Calculated properties

clean Ru(0001), reaction TaCl5 → TaCl4* + Cl* at a full inhibitor layer of aniline (bound by aniline → C6H6N* + ½ H2; 1.9 per nm²), A = 1.57 nm² per cell
functional: optB88-vdW//r2SCAN+rVV10
remark: not checked against measurements; a higher saddle may lie on the way; the inhibitors move aside, over an unknown barrier
TS energy relative to separated reactants: -2.25 eV
E$_{a}$ from the adsorbed state: 0.11 eV
TS energy on the inhibited surface relative to that on the uninhibited surface, each at its best site: 0.97 eV

initially bare wurtzite ZnO(10$\bar{1}$0) after O → 2 F substitution of 4.5 O per nm², removal of one surface atom as ZnF2(g), surface area of 1.34 nm² per cell
functional: rev-vdW-DF2//r2SCAN+rVV10
remark: not checked against measurements; an upper bound
E$_{rem}$, lowest value among the sites found, any ligands sourced from the surface: 3.07 eV

cleavage of the free Fe(NO) cation into Fe⁺ and a neutral NO fragment
functional: ωB97M-V//ωB97X-D3(BJ)
remark: not checked against measurements; spin-contaminated; a ground state's spin is unsure
D(0 K): 1.79 eV

a-Al-Sn-Zn-O with an Al:Sn:Zn atomic ratio of 1:2:4
functional: HISS
remark: a learned potential made the glass; not checked against measurements; larger cells give narrower gaps
calculated electronic band gap, tail states included: 3.60 eV

Si(111) with one H on each top Si atom, etch step (*Si)2SiF2 + HCl(g) → (*Si)SiClF2 + *SiH (HCl breaking the Si-Si back bond; once the site has reacted with 1 HF), surface area of 1.15 nm² per cell
functional: ωB97M-V//r2SCAN+rVV10
remark: r2SCAN+rVV10 missed its lab check on barriers
intrinsic activation energy (relative to the adsorbed reactant): 1.74 eV
TS energy relative to separated reactants: 1.54 eV
transition-state energy relative to the final state, E$_{TS}$ − E$_{FS}$: 2.34 eV

bare amorphous InGaZnO4, F atom (bonded to Xe, and to In of the surface) of intact adsorbed XeF2, coverage 0.86 per nm²
functional: r2SCAN ΔSCF on r2SCAN+rVV10 geometries
remark: its lab check passed, but had no case like this; one small patch, and a learned potential made the glass; at best metastable, as a reacted form is lower; less sure, as electrons probably drifted into a level that the hole pulls down
F 1s binding energy (referenced to the vacuum level of the adsorbate-free surface, calibrated to one measured line): 691.04 eV

bare (010) face of beta-phase Ga$_{2}$O$_{3}$, ligand transfer O* + BBr3 → O-BBr2* + Br*, which hands Br to a top Ga atom (originally bonded to 3 O), surface area of 1.37 nm² per cell
functional: r2SCAN+rVV10
remark: not checked against measurements; the surface is metastable, as it has a lower form
binding energy of the reactant on the surface before reaction (negative if bound): -2.82 eV
energy of the product relative to the separated reactants: -4.60 eV
minimum ΔE$_{rxn}$ over the sites sampled (separated reactants → product): -4.67 eV

zinc-blende gallium(III) arsenide (F$\bar{4}$3m, #216), point defect P$_\text{Ga}$, total magnetization (μB): 0 for q = +2, 1 for q = +1
functional: DFT-r2SCAN
remark: from an extrapolated curve; such barriers missed their lab check, and real ones can be far lower
classical electron-capture energy barrier from the crossing of the configuration-coordinate curves, initial charge +2: 0.23 eV

CH$_{3}$I* on Cu(111)
functional: detailed balance with unit sticking on optB88-vdW//rev-vdW-DF2
remark: the same calculation in rev-vdW-DF2 missed its lab check on binding energies
log10 of the rate constant for desorption in s⁻¹ at 200 °C: 8.9
log10 of the rate constant for desorption in s⁻¹ at 300 °C: 9.8
log10 of the rate constant for desorption in s⁻¹ at 400 °C: 10.4

initially bare monoclinic ZrO$_{2}$ ($\bar{1}$11) surface at a HCl coverage of 1.5 nm⁻², surface area of 1.33 nm² per cell
functional: r2SCAN+rVV10
E$_{vac}$(modified) − E$_{vac}$(unmodified), each relative to the potential deep in the slab: 0.14 eV

gas-phase dissociative electron attachment e⁻ + Cu(OH)(Me-amd) → Cu(OH) + Me-amd⁻, Me-amd: N,N'-dimethylacetamidinato
functional: ωB97M-V//ωB97X-D3(BJ)
remark: not checked against measurements
minimum energy thermochemically required for the reaction at 0 K: 0.97 eV

amorphous MoO3 with 4.1 OH per nm² (a model of molybdenum's native oxide), inhibitor layer of butylphosphonic acid (bound by BuPO3H2 + OH* → PC4H10O3* + H2O), 1.46 nm² cell
functional: HSE06-D3(BJ)//r2SCAN+rVV10
remark: r2SCAN+rVV10 missed its lab check on layers' densities and losses; one patch of a glass that a learned potential made; sensitive to the site; some protons have moved
saturation density of molecules, until sites are exhausted or further molecules bind over 0.5 eV more weakly than the first: 2.0 molecules per nm²

interstitial H at the Σ3 (111)[1$\bar{1}$0] STGB in CsCl-structured RuAl, solute concentration per unit boundary area: 3.24 nm⁻²
functional: LAK + Landauer transport
remark: the same calculation in r2SCAN missed its lab check on pure metals' clean boundaries; may not be converged
solute-induced increase in specific grain boundary resistance: 0.070 fΩ m²
area-normalized resistance: 1.60 fΩ m²
mean electron reflectivity: 69.0 %
conductance per area from the Landauer formula: 0.4307 ×10¹⁵ S/m²

SiO$_{2}$/4H-SiC (polar faces, model 2), Si atom (bonded to 3 O at 1.60 to 1.63 Å and 1 C at 1.86 Å; 1.2 Å into the amorphous SiO2 from the interface at the C face (000-1) of 4H-SiC) in a stack
functional: r2SCAN ΔSCF on HSE06 geometries
remark: atoms' shifts narrowly missed their lab check; one small model of the interface; the frozen core made Si's shifts 12% too large in test molecules; includes this model's interface dipole
Si 2p XPS peak shift toward higher binding energy from the average position inside the 4H-SiC: 1.88 eV

cubic rhodium aluminide (Pm$\bar{3}$m, #221), freestanding nanowire (growth direction [110], diameter 0.49 nm), 6 atoms per unit cell, composition Al$_{3}$Rh$_{3}$, T = 300 K, transport along the wire axis
functional: PBEsol on rescaled r2SCAN geometries
remark: not checked against measurements; gapped, so only thermal carriers conduct and the value is very unsure
Sharvin conductance: 0.142 G₀
specific ballistic conductance G$_{b}$/A: 0.0588 ×10¹⁵ S/m²
ballistic conductance per unit area normalised by its bulk value: 0.139
ratio of electrical conductivity to that of the bulk for a common constant relaxation time: 0.0628

aqueous [Ti(C6H4O2)(OH)3(H2O)]⁻, octahedral, singlet, ligand bound by 2 phenolic O; ligand, in any protonation state: catecholate
functional: B3LYP-D4/C-PCM with 12 explicit outer waters
mean bond length from Ti to the ligand's phenolic O: 2.041 Å
mean Ti–O(hydroxido) bond length: 1.867 Å
mean Ti–O(H2O) bond length: 2.280 Å
count of donated hydrogen bonds to outer-sphere water: 5
number of HOH···solute hydrogen bonds from the outer waters: 7

aqueous cleavage of the Si-F bond of SiF3-F by HO2⁻ (keeping its O-O bond), microsolvated by 3 extra waters, 1 mol/L etchant, associative route
functional: ωB97M-V/SMD//B3LYP-D4
remark: this method missed its lab check; no saddle was found, so a constrained structure stands in for it
electronic energy ΔE of the first TS (formation of the silicon-oxygen bond) with the isolated reactants as zero: -19.2 kJ/mol

interstitial H in amorphous In-Ga-Zn oxide (In:Ga:Zn = 2:1:1), charge -1, as a hydroxyl whose O is bonded to Zn at 2.02 Å, In at 2.11 Å, with the next O 1.95 Å from H
functional: DFT-r2SCAN
remark: a learned potential made the glass; this method's wavenumbers just missed their lab check
ν_O-H (harmonic): 3558 cm^-1
bond length d(O-H): 0.973 Å
net charge on H by Bader partitioning: 0.60 e

tetragonal P42/nmc HfO$_{2}$ with Y and Nb substituting 3.12% and 3.12% of the cations, respectively, zero stress, one Hf$_{30}$YNbO$_{64}$ special quasirandom structure (SQS)
functional: r2SCAN+rVV10
volume/cation: 33.10 Å^3

beta-silicon nitride (P6$_{3}$/m, #176), (V$_\text{N}$ + V$_\text{Si}$) complex, at the N site with 3 Si neighbors (average distance 1.73 Å), spin moment 1 μB in the 0 charge state and 0 μB in the -1 charge state, with the -1 charge state in a metastable structure
functional: DD-r2SCAN
acceptor ionization energy (0/−1): 2.30 eV
charge-state transition level (0/−1) under the CBM: 4.65 eV

fluorinated α-Al2O3(0001), with 15.3 F per nm², ligand transfer F* + HBr → Br* + HF, which hands Br to a top Al atom (originally bonded to 3 O and 3 F), 1.37 nm² cell
functional: transition-state theory on HSE06-D3(BJ)//r2SCAN+rVV10
remark: r2SCAN+rVV10 missed its lab check on barriers; a lower path may exist
log10(rate/s⁻¹) per free site, from the gas at 1 Torr and 150 °C: -36.1
log10(rate/s⁻¹) per free site, from the gas at 1 Torr and 250 °C: -28.6
log10(rate/s⁻¹) per free site, from the gas at 1 Torr and 350 °C: -23.5
log10 of the surface reaction rate constant in s⁻¹ at 150 °C, from the adsorbed state: -29.3
log10 of the surface reaction rate constant in s⁻¹ at 250 °C, from the adsorbed state: -21.5
log10 of the surface reaction rate constant in s⁻¹ at 350 °C, from the adsorbed state: -16.2

hydroxylated monoclinic HfO2(-111), with 2.3 terminal OH and 2.3 bridging OH per nm², O atom (in C9H17HfN2O3; bonded to H and O, and to Hf of the surface; donating an H bond to O) of the adsorbed product of the step O-Hf(C5H5)(NMe2)2* + O3 → O-Hf(C5H5)(NMe2)(NMeCH2-OOOH)* (earlier: HfCp(NMe2)3 binds at O-H and loses NMe2 as HNMe2), coverage 0.76 per nm²
functional: PBEsol ΔSCF on r2SCAN+rVV10 geometries
remark: its lab check passed, but had no case like this; the product may have lower forms; less sure, as electrons probably drifted into a level that the hole pulls down
O 1s binding energy (referenced to the vacuum level of the adsorbate-free surface, calibrated to one measured line): 538.04 eV
O 1s BE shift from the substrate signal: 2.69 eV

gaseous c-C4H3F5, name: 1,1,2,2,3-pentafluorocyclobutane
functional: B2GP-PLYP-D3(BJ)//ωB97X-D3(BJ)
first vertical ionization energy: 11.86 eV
adiabatic ionization energy: 10.49 eV

the reaction Ta(N(CH3)2)2(NH)* → Ta(N(CH3)2)2N* + H* on N-terminated ε-TaN(10-11)
functional: RPBE//rev-vdW-DF2
remark: this method puts whole depositions too far uphill
surface reaction energy ΔE, each adsorbate in its own cell: -0.79 eV

β-silicon carbide, point defect H$_\text{i}$, -1 charge state, 1 × 10²⁰ defects per cm³, excluding phonon scattering by free carriers
functional: HSE06 (partly with r2SCAN force constants) + T-matrix and Boltzmann transport
remark: the same calculation in r2SCAN missed its lab check on dopants that give free carriers; the defect's scattering is probably a little low; may not be converged in the phonon mesh
lattice thermal conductivity suppression (1 − κ$_{L}$/κ$_{L}$,0) at room temperature: 36 %
additional thermal resistivity at room temperature: 1.0 m K/kW

clean (100)-oriented TiN surface, reaction Mo(PhEt)2 → C16H19Mo* + H* (by C-H scission, on the surface's metal atoms; Mo(PhEt)2 = bis(ethylbenzene)molybdenum), A = 1.16 nm² per cell
functional: r2SCAN+rVV10
remark: this method missed its lab check on barriers; crowded by its periodic images
E$_{a}$ from the adsorbed state: 1.19 eV

hexagonal germania, point defect H$_\text{i}$, lowest-energy structure taken separately for each charge
functional: DD-r2SCAN
remark: not checked against measurements
Ω$_{rel}$ for q = +1 with E$_{F}$ at the valence-band maximum: -0.6 Å^3
relaxation volume in charge state +1 with the Fermi level at the conduction band minimum: 7.0 Å^3
strain derivative of the defect formation energy, dE_f/dε, for biaxial tension in the (001) plane, q = +1, E$_{F}$ at the VBM: 11 meV/%
strain derivative of the defect formation energy for uniaxial stress along [100] (tensile strain positive), charge state +1, E$_{F}$ at the VBM, minimum over defect orientations: -12 meV/%
upper limit over orientations of the formation energy vs. tensile strain slope, uniaxial stress along [100], charge +1, Fermi energy at the valence band edge: 16 meV/%

wurtzite AlN in which Zn replaces 8.33% of the cations and O replaces 8.33% of the anions, zero stress, one Al$_{44}$Zn$_{4}$N$_{44}$O$_{4}$ special quasirandom structure (SQS)
functional: r2SCAN+rVV10
mean basal-plane Born effective charge of O (⊥ c): -2.31 e
Z*$_{33}$(O), mean, with axis 3 along c: -2.43 e

gas-phase dissociative electron attachment e⁻ + Co(NMe2) → Co + NMe2⁻
functional: B2GP-PLYP-D3(BJ)//ωB97X-D3(BJ)
remark: not checked against measurements; a ground state's spin is unsure
minimum energy thermochemically required for the reaction at 0 K: 1.37 eV

O vacancy with added N near the amorphous Al$_{2}$O$_{3}$/amorphous InGaZnO$_{4}$ interface, at a depth of 5.1 Å in amorphous Al$_{2}$O$_{3}$ from interface 2
functional: TASK
remark: one site in one model; includes a wider rearrangement of the stack; the same calculation in HSE06 missed its lab check
defect level (+2/+1) above E$_{V}$ of a-InGaZnO$_{4}$: 1.12 eV
defect level (+2/0) above E$_{V}$ of a-InGaZnO$_{4}$: 1.09 eV
defect level (+1/0) above E$_{V}$ of a-InGaZnO$_{4}$: 1.06 eV

gaseous Rh(NMe2)3⁺, doublet, cation of: tris(dimethylamido)rhodium
functional: r2SCAN-D4//ωB97X-D3(BJ)
remark: a structure keeps a stray imaginary mode
relative electronic energy of the quartet state (doublet = 0): 0.74 eV

clean C54-TiSi$_{2}$(001) with adsorbed PH$_{3}$, intact molecule, surface coverage 0.64 nm^-2
functional: RPBE
remark: the thin slab distorts; the surface is metastable, as it has a lower form; at best metastable, as a reacted form is lower in r2SCAN+rVV10
shortest bond from adsorbate P to surface Ti: 2.63 Å